Within GGA-PBEsol, Ba2FePtO6 (space group Fm-3m) (+0.8% biaxial strain in the (110) plane) is found to have a near-Fermi-level density of states (DOS, window half-width ≈ 0.2 eV) of 0.474 states/eV per atom, a degree of spin polarisation around E_F of -12.87 %, a max. atomic spin moment m_s of 3.431 Bohr magnetons, a strain energy E_s of 1.205 meV per atom and a mean in-plane stress σ_∥ (positive = tensile) of 2.158 GPa.
B2 VRu (space group Pm-3m) was studied in WC, where its near-Fermi-level density of states (DOS, window half-width ≈ 0.2 eV) equals 1.662 states/eV per atom and its mean magnitude of the group velocity on the Fermi surface equals 3.020 10⁵ m/s.
Nb3Si2 (space group P4/mbm) (-1% biaxial strain in the (110) plane) was studied in r²SCAN, where its near-Fermi-level density of states (DOS, window half-width ≈ 0.2 eV) equals 0.640 states/eV per atom, its strain energy E_s equals 4.263 meV per atom and its mean in-plane stress σ_∥ (positive = tensile) equals -4.054 GPa.
PtGa (space group Pm-3m) was studied in mBEEF, where its near-Fermi-level density of states (DOS, window half-width ≈ 0.2 eV) equals 0.369 states/eV per atom and its mean magnitude of the group velocity on the Fermi surface equals 8.526 10⁵ m/s.
Au3Cu (space group Pmmn) (-1.6% biaxial strain in the (001) plane) was studied in HSE (remark: doubtful: the k-mesh, or the interpolation on it, may be too coarse), where its near-Fermi-level density of states (DOS, window half-width ≈ 0.2 eV) equals 0.237 states/eV per atom.
Within SCAN+rVV10, YMnCuP2 (space group I-4m2) (remark: not the ground state; doubtful: it relaxed to a cell whose proportions differ from the given one's by over 8%) is found to have a near-Fermi-level density of states (DOS, window half-width ≈ 0.2 eV) of 0.495 states/eV per atom, a degree of spin polarisation around E_F of -24.19 % and a max. atomic spin moment m_s of 3.273 Bohr magnetons.
Within GGA-PBEsol, Sr6AlInO2 (space group Fm-3m) (ε_biax = +1.5% in the (001) plane) is found to have a near-Fermi-level density of states (DOS, window half-width ≈ 0.2 eV) of 0.939 states/eV per atom, a strain energy E_s of 1.234 meV per atom and a mean in-plane stress σ_∥ (positive = tensile) of 0.616 GPa.
Within HSE12, Ru2Sb3 (space group R-3c) is found to have a near-Fermi-level density of states (DOS, window half-width ≈ 0.2 eV) of 0.442 states/eV per atom.
Within GFN1-xTB (tight binding), Ti3NiS6 (space group R-3) (ε = +3% along [1-100], all other strain components zero) (remark: doubtful: it relaxed to a cell whose proportions differ from the given one's by over 8%) is found to have a near-Fermi-level density of states (DOS, window half-width ≈ 0.2 eV) of 2.210 states/eV per atom, a strain energy E_s of 6.297 meV per atom and a uniaxial stress (tension positive) of 3.275 GPa.
Rh2Co3 (space group I4/mmm) was studied in OFR2, where its near-Fermi-level density of states (DOS, window half-width ≈ 0.2 eV) equals 1.285 states/eV per atom, its degree of spin polarisation around E_F equals -25.44 % and its max. atomic spin moment m_s equals 1.748 Bohr magnetons.
Within HSE, Nb7Ru (space group I4/mmm) is found to have a near-Fermi-level density of states (DOS, window half-width ≈ 0.2 eV) of 0.678 states/eV per atom, a Voigt–Reuss–Hill shear modulus of 60.62 GPa, a VRH-averaged elastic modulus E of 165.4 GPa, an elastic tensor component C11 of 274.3 GPa, an elastic tensor component C12 of 188.8 GPa and an elastic tensor component C13 of 148.2 GPa.
Pd6AuCu (space group P4/mmm) was studied in LDA (remark: doubtful), where its near-Fermi-level density of states (DOS, window half-width ≈ 0.2 eV) equals 1.056 states/eV per atom.
ZrVW (space group Imma) was studied in LDA, where its near-Fermi-level density of states (DOS, window half-width ≈ 0.2 eV) equals 1.197 states/eV per atom.
AuTaS3 (space group Cmcm) (at a pressure of 12 GPa) was studied in OFR2, where its near-Fermi-level density of states (DOS, window half-width ≈ 0.2 eV) equals 0.051 states/eV per atom.
TiPdGe (space group P-62m) was studied in HSE, where its near-Fermi-level density of states (DOS, window half-width ≈ 0.2 eV) equals 0.209 states/eV per atom.
Within N12, BaRhSO6 (space group P312) (+1.5% shear, axes [0001] and [11-20]) is found to have a near-Fermi-level density of states (DOS, window half-width ≈ 0.2 eV) of 0.420 states/eV per atom, a degree of spin polarisation around E_F of -66.66 % and a max. atomic spin moment m_s of 0.485 Bohr magnetons.
Ti4Si3Ge (space group P2/m) (+1.5% uniaxial strain along [100]) was studied in r2SCAN+rVV10, where its near-Fermi-level density of states (DOS, window half-width ≈ 0.2 eV) equals 0.516 states/eV per atom.
Ir2AgZn5 (space group I4/mmm) (-1% uniaxial strain parallel to [100]) was studied in LDA, where its near-Fermi-level density of states (DOS, window half-width ≈ 0.2 eV) equals 0.373 states/eV per atom.
Within HSE, calcium iridate (CaIrO3) (space group P6_322) (ε_biax = +1% in the (0001) plane) is found to have a near-Fermi-level density of states (DOS, window half-width ≈ 0.2 eV) of 0.388 states/eV per atom, a strain energy E_s of 1.708 meV per atom and a mean in-plane stress σ_∥ (positive = tensile) of 1.971 GPa.
Ca2HfFeO6 (space group Fm-3m) (at the lattice parameters of Ba2HfFeO6) was studied in WC, where its near-Fermi-level density of states (DOS, window half-width ≈ 0.2 eV) equals 0.394 states/eV per atom, its degree of spin polarisation around E_F equals -99.99 % and its max. atomic spin moment m_s equals 1.686 Bohr magnetons.
Within rSCAN, ZrPd5In (space group P4/mmm) is found to have a near-Fermi-level density of states (DOS, window half-width ≈ 0.2 eV) of 0.198 states/eV per atom.
Sc2FeTl4Sn2 (space group I4/mmm) was studied in AM05, where its near-Fermi-level density of states (DOS, window half-width ≈ 0.2 eV) equals 0.792 states/eV per atom and its max. atomic spin moment m_s equals 1.718 Bohr magnetons.
Within r²SCAN, Ag5PdAl (space group P1) (at a pressure of 8 GPa) is found to have a near-Fermi-level density of states (DOS, window half-width ≈ 0.2 eV) of 0.282 states/eV per atom.
Within WC, MgLa2MoO6 (space group R-3) is found to have a near-Fermi-level density of states (DOS, window half-width ≈ 0.2 eV) of 0.450 states/eV per atom, a degree of spin polarisation around E_F of 100 % and a max. atomic spin moment m_s of 1.407 Bohr magnetons.